First-principles data

Nd(0001)/InGaZnO4(11-20) was studied in r2SCAN+rVV10 with HSE06 band edges (remark: this method failed a lab check: a barrier's change between two metals on one substrate; 4f levels left out), where its n-type barrier height equals -0.187 eV and its p-type barrier height equals 3.17 eV. Within r2SCAN+rVV10 with HSE06 band edges, the VS2/1L-SnSe2 junction (remark: this method failed a lab check: a barrier's change between two contacts, against spectra) is found to have an n-type barrier height of 0.453 eV and a p-type barrier height of 0.982 eV. Within r2SCAN+rVV10 with HSE06 band edges, Pm-3m NdHg(100) on Pm-3m BaZrO3(100) (remark: this method failed a lab check: a barrier's change between two metals on one substrate; 4f levels left out) is found to have an n-type barrier height of 0.198 eV and a p-type barrier height of 4.48 eV. Within r2SCAN+rVV10 with HSE06 band edges, Ag(111)/tetragonal HfO2(001) (remark: this method failed a lab check: a barrier's change between two metals on one substrate) is found to have an n-type barrier height of 1.64 eV and a p-type barrier height of 4.67 eV. Zr3Al3C5(0001)/SrZnO2(001) was studied in r2SCAN+rVV10 with HSE06 band edges (remark: this method failed a lab check: a barrier's change between two metals on one substrate), where its n-type barrier height equals 0.837 eV and its p-type barrier height equals 3.02 eV. Within r2SCAN with hybrid band edges, amorphous Si0.9Al0.1O1.95 on a GaN substrate (remark: a learned potential made the glass; this method failed a lab check: barrier for electrons) is found to have a conduction-edge offset (barrier for electrons) of 4.37 eV. Within r2SCAN with HSE06 band edges, Ir on ZnTe(110) (remark: this method failed a lab check: a barrier's change between two contacts on one III–V crystal; this method failed a lab check: a barrier's change between two nitrides or other such compounds on Si or Ge) is found to have an n-type barrier height of 1.36 eV and a p-type barrier height of 0.594 eV. Pm-3m VTc(111) on Fm-3m HfO2(111) was studied in r2SCAN+rVV10 with HSE06 band edges (remark: this method failed a lab check: a barrier's change between two metals on one substrate), where its n-type barrier height equals 1.82 eV and its p-type barrier height equals 3.61 eV. Within r2SCAN+rVV10 with HSE06 band edges, the RuO2(110)/1L-InSe junction (remark: this method failed a lab check: a barrier's change between two contacts, against spectra) is found to have an n-type barrier height of 1.14 eV and a p-type barrier height of 1.27 eV. Ti2AlN(0001)/Ge(111) was studied in r2SCAN+rVV10 with HSE06 band edges (remark: this method failed a lab check: a barrier's change between two metals on one substrate), where its n-type barrier height equals 0.732 eV and its p-type barrier height equals -0.0611 eV. Within r2SCAN+rVV10 with HSE06 band edges, Fd-3m ScNi2(111) on P-3m1 La2O2Se(0001) (remark: this method failed a lab check: a barrier's change between two metals on one substrate) is found to have an n-type barrier height of 0.771 eV and a p-type barrier height of 2.49 eV. Al(111)/K2SiF6(111) was studied in r2SCAN+rVV10 with HSE06 band edges (remark: this method failed a lab check: a barrier's change between two metals on one substrate), where its n-type barrier height equals 4.15 eV and its p-type barrier height equals 6.05 eV. Fm-3m Cu(100) on P-4m2 Ga2AsP(100) [zincblende (110)], fit 2 was studied in r2SCAN+rVV10 with HSE06 band edges (remark: this method failed a lab check: a barrier's change between two metals on one substrate), where its n-type barrier height equals 1.06 eV and its p-type barrier height equals 0.697 eV. the Bi(0001)/1L-PtSe2 junction was studied in r2SCAN+rVV10 with HSE06 band edges (remark: this method failed a lab check: a barrier's change between two contacts, against spectra), where its n-type barrier height equals 0.401 eV and its p-type barrier height equals 1.34 eV. MoGe2(101)/Ta2O5(110) was studied in r2SCAN+rVV10 with HSE06 band edges (remark: this method failed a lab check: a barrier's change between two metals on one substrate), where its n-type barrier height equals 1.33 eV and its p-type barrier height equals 3.35 eV. Within r2SCAN+rVV10 with HSE06 band edges, Sn(101)/Sc2Si2O7(110) (remark: this method failed a lab check: a barrier's change between two metals on one substrate) is found to have an n-type barrier height of 1.98 eV and a p-type barrier height of 4.41 eV. InAlAs2(110) covered by TaC was studied in r2SCAN with HSE06 band edges (remark: this method failed a lab check: a barrier's change between two contacts on one III–V crystal; this method failed a lab check: a barrier's change between two nitrides or other such compounds on Si or Ge), where its n-type barrier height equals 0.284 eV and its p-type barrier height equals 1.08 eV. CdSe(0001) covered by Au was studied in r2SCAN with HSE06 band edges (remark: this method failed a lab check: a barrier's change between two contacts on one III–V crystal; this method failed a lab check: a barrier's change between two nitrides or other such compounds on Si or Ge), where its n-type barrier height equals 0.569 eV and its p-type barrier height equals 0.846 eV. In experiments on Au on CdSe, the Schottky barrier for electrons is 0.49 eV (vacuum-cleaved, photoresponse). Within r2SCAN+rVV10 with HSE06 band edges, YSi(001)/cubic SrZrO3(100), lattice match 2 (remark: this method failed a lab check: a barrier's change between two metals on one substrate) is found to have an n-type barrier height of 1.03 eV and a p-type barrier height of 3.82 eV. Within r2SCAN with HSE06 band edges, InGaP2(110) covered by TiAl (remark: this method failed a lab check: a barrier's change between two contacts on one III–V crystal; this method failed a lab check: a barrier's change between two nitrides or other such compounds on Si or Ge) is found to have an n-type barrier height of 0.497 eV and a p-type barrier height of 1.24 eV. Within r2SCAN+rVV10 with HSE06 band edges, the interface between W(110) and CaO(001) is found to have an n-type barrier height of 2.17 eV. Within r2SCAN+rVV10 with HSE06 band edges, the interface between Ag(111) and BeO(10−10) is found to have an n-type barrier height of 4.98 eV. Within r2SCAN+rVV10 with HSE06 band edges, Ta(100)/AlInN2(010) [wurtzite (10-10)] (remark: this method failed a lab check: a barrier's change between two metals on one substrate) is found to have an n-type barrier height of 0.309 eV and a p-type barrier height of 2.21 eV. NbAu2(11-20)/tetragonal ZrO2(001) was studied in r2SCAN+rVV10 with HSE06 band edges (remark: this method failed a lab check: a barrier's change between two metals on one substrate), where its n-type barrier height equals 1.50 eV and its p-type barrier height equals 4.19 eV. Within r2SCAN+rVV10 with HSE06 band edges, the NbS2/1L-antimonene junction (remark: this method failed a lab check: a barrier's change between two contacts, against spectra) is found to have an n-type barrier height of 1.47 eV and a p-type barrier height of 0.00339 eV. Within r2SCAN+rVV10 with HSE06 band edges, Ta2C(0001)/cubic ZnS(100), lattice match 2 (remark: this method failed a lab check: a barrier's change between two metals on one substrate) is found to have an n-type barrier height of 0.890 eV and a p-type barrier height of 2.51 eV. Within r2SCAN+rVV10 with HSE06 band edges, monolayer WSe2 on Ag(110) (remark: this method failed a lab check: a barrier's change between two contacts, against spectra) is found to have an n-type barrier height of 0.479 eV and a p-type barrier height of 1.27 eV. Within r2SCAN+rVV10 with HSE06 band edges, P4/mmm BaNb4O6(001) on F-43m BeS(110) (remark: this method failed a lab check: a barrier's change between two metals on one substrate) is found to have an n-type barrier height of 0.759 eV and a p-type barrier height of 3.32 eV. Au(111)/B4C(010) was studied in r2SCAN+rVV10 with HSE06 band edges (remark: this method failed a lab check: a barrier's change between two metals on one substrate), where its n-type barrier height equals 2.31 eV and its p-type barrier height equals 1.48 eV. hexagonal La(0001)/cubic ZnS(110) was studied in r2SCAN+rVV10 with HSE06 band edges (remark: this method failed a lab check: a barrier's change between two metals on one substrate), where its n-type barrier height equals 1.17 eV and its p-type barrier height equals 2.23 eV. Within r2SCAN+rVV10 with HSE06 band edges, TiAlN2(110) [rock salt (100)]/BeO(10-10) (remark: this method failed a lab check: a barrier's change between two metals on one substrate) is found to have an n-type barrier height of 3.92 eV and a p-type barrier height of 5.68 eV. P-6m2 NbN(10-10) on P-3m1 CaMg2As2(0001), fit 4 was studied in r2SCAN+rVV10 with HSE06 band edges (remark: this method failed a lab check: a barrier's change between two metals on one substrate), where its n-type barrier height equals 1.79 eV and its p-type barrier height equals 0.0482 eV.